Computed values

formula & space group & system & method & ⟨dNN⟩ [Å] & minimum distance from S to its nearest neighbors [Å] & longest S–X distance (X = first-shell neighbor) [Å] \\
\hline
Cs₃TaS₂Se₂ & Fmm2, #42 & +2% biaxial strain in the (001) plane, other dimensions held & HSE & 2.789 & 2.254 & 2.254 \\